Calculations on Hf3Nb2Ge3 (space group P63/mcm) with r2SCAN meta-GGA yield an elastic shear modulus of 72 GPa and a Young's modulus (Y) of 187 GPa. Calculations on barium zirconium borate (space group #148) with HSE06 hybrid DFT yield a computed direct band gap of 6.05 eV.